Simulation summary

r2SCAN meta-GGA run on V4MnFe in C2/m finished: density of states at the Fermi energy = 0.59 per eV per atom
r²SCAN+rVV10 run on AsP in P2/m finished: stiffness matrix element C44 = 8.7 GPa, stiffness matrix element C55 = 6.4 GPa, stiffness matrix element C66 = 49.5 GPa, stiffness matrix element C15 = 1.7 GPa, stiffness matrix element C25 = 3.9 GPa, stiffness matrix element C35 = -2.7 GPa
r2SCAN meta-GGA run on AuGaS2 in Cc finished: ⟨q_Bader⟩(Au) = 0.15 e, ⟨q_Bader⟩(Ga) = 1.31 e, ⟨q_Bader⟩(S) = -0.73 e
r²SCAN+U run on Fr3Co2F7 in I4/mmm finished: ⟨q_Bader⟩(Fr) = 0.93 e, ⟨q_Bader⟩(Co) = 1.54 e, ⟨q_Bader⟩(F) = -0.84 e